{"formula": "CaEr2Se4", "sg": "P2/m, #10", "xc": "r²SCAN+rVV10", "remark": "4f moments left out", "magnetic moment [μB/atom]": 0.0}
{"formula": "FeVO4 (iron orthovanadate)", "sg": "I41md, #109", "xc": "r2SCAN", "magnetic moment [μB/atom]": 0.0}